{"formula": "Ru4Ga3Ge4", "sg": "No. 116", "xc": "r2SCAN", "remark": "the magnetic order is undecided", "site magnetic moment (max.) [Bohr magnetons]": 0.15, "spontaneous magnetization [T]": 0.02, "absolute spin polarisation at the Fermi level [%]": 6}
{"formula": "Fe2Pd5", "sg": "No. 15", "xc": "r2SCAN", "site magnetic moment (max.) [Bohr magnetons]": 3.48, "spontaneous magnetization [T]": 0.96, "absolute spin polarisation at the Fermi level [%]": 66, "ferromagnetic stabilization energy relative to the lowest competing magnetic order [meV per magnetic atom]": 47}